{"compound": "IrCl(CO)₃ adsorbed on Ir(111) with a precoverage of 3.9 C₂H₅ nm⁻²", "system": "1.03 nm² surface supercell", "method": "rev-vdW-DF2", "remark": "the layer rearranges into a higher form than its reference, and a lower one may exist; an adsorbed state may be short-lived; it may split as it lands", "q_Bader(ads) [e]": -0.65, "adsorption-induced work function change [eV]": 0.60, "maximum harmonic vibrational wavenumber of the adsorbate [cm⁻¹]": 1991}
{"compound": "CHOH adsorbed on Mo(110) precovered with 2.3 acac per nm²", "system": "1.75 nm² cell, acac: acetylacetonate", "method": "rev-vdW-DF2", "remark": "the layer has a lower arrangement that the search missed", "q_Bader(ads) [e]": -0.72, "adsorption-induced work function change [eV]": -0.06, "maximum harmonic vibrational wavenumber of the adsorbate [cm⁻¹]": 3238}